## Rh(111) with adsorbed TiI₄ and no other surface species or termination layer, adsorbed as the whole molecule, 1.01 per square nanometre
rev-vdW-DF2 results
remark: the same calculation in r2SCAN+rVV10 missed its lab check; partly dissociated, with a bond stretched by over 18%; at best metastable, as a reacted form is lower in r2SCAN+rVV10
adsorption energy (negative if bound): -5.28 eV

## cyclo[CH(SiCl₃)CHCHCHCH] ring on the Ru/Si termination of CsCl-type RuSi(110)
rev-vdW-DF2 results
remark: this method missed its lab check
adsorption energy E_ads (negative = bound): -1.44 eV
formation energy (gas-phase reference states: HCl, SiH₄, CH₄, H₂): 2.00 eV

## BCl3 adsorbed on a free monolayer of h-BN, coverage 0.74 per nm², intact
RPBE-D3//r2SCAN+rVV10 results
remark: not checked against measurements
adsorption energy (negative if bound): -0.31 eV

## N2O adsorbed on bare Ge(100), with buckled dimers (p(2×2)), coverage 0.78 per nm², intact
r2SCAN+rVV10 results
remark: this method missed its lab check; at best metastable, as a reacted form is lower in r2SCAN+rVV10
adsorption energy (negative if bound): -0.27 eV

## atomic H adsorbed on fluorinated α-Al2O3(0001), with 5.1 terminal F and 5.1 bridging F per nm², 0.73 adsorbates per nm²
rev-vdW-DF2//r2SCAN+rVV10 results
remark: not checked against measurements
adsorption energy (negative if bound): -0.11 eV
binding energy relative to ½ H₂ (negative = more stable than ½ H₂): 2.32 eV

## SiH2I2 adsorbed on Si(100)-(2×1), with one Cl on each dimer atom, coverage 0.85 per nm², intact
rev-vdW-DF2//r2SCAN+rVV10 results
remark: not checked against measurements; at best metastable, as a reacted form is lower in r2SCAN+rVV10
adsorption energy (negative if bound): -0.31 eV

## NH₃ on the Si/Ti-terminated (0001) surface of Ti₅Si₃
optB88-vdW//rev-vdW-DF2 results
remark: the same calculation in rev-vdW-DF2 missed its lab check; the program warned about an electronic state
adsorption energy E_ads (negative = bound): -1.26 eV

## atomic F adsorbed on hydroxylated monoclinic ZrO2(-111), with 2.3 terminal OH, 2.3 bridging OH and 2.3 H2O per nm², coverage 0.75 per nm²
HSE06-D3//r2SCAN+rVV10 results
remark: not checked against measurements
adsorption energy (negative if bound): -2.38 eV
binding energy relative to ½ F₂ (negative = more stable than ½ F₂): -1.60 eV

## N₂ adsorbed on the α-cristobalite SiO₂ (101) surface with 2.4 OSiMe3 nm⁻² and 2.4 OH nm⁻², adsorbed as the whole molecule, 0.61 per square nanometre
r2SCAN+rVV10 results
remark: not checked against measurements; one of several forms of this termination
adsorption energy (negative if bound): -0.21 eV

## H₂O on hydroxylated β-Ga₂O₃(010) with 5.8 nm⁻² terminal and 5.8 nm⁻² bridging OH, adsorbed as the whole molecule, 0.73 per square nanometre
ωB97M-V//r2SCAN+rVV10 results
remark: not checked against measurements
adsorption energy (negative if bound): -0.88 eV

## W(110) with adsorbed O₂ and no other surface species or termination layer, adsorbed as the whole molecule, 0.88 per square nanometre
rev-vdW-DF2 results
remark: the same calculation in r2SCAN+rVV10 missed its lab check; at best metastable, as a reacted form is lower in r2SCAN+rVV10
adsorption energy (negative if bound): -1.62 eV

## SiMeCl3 adsorbed on hydroxylated monoclinic HfO2(-111), with 2.3 terminal OH and 2.3 bridging OH per nm², adsorbed as the whole molecule, 0.76 per square nanometre
rev-vdW-DF2//r2SCAN+rVV10 results
remark: not checked against measurements; at best metastable, as a reacted form is lower in r2SCAN+rVV10
adsorption energy (negative if bound): -1.06 eV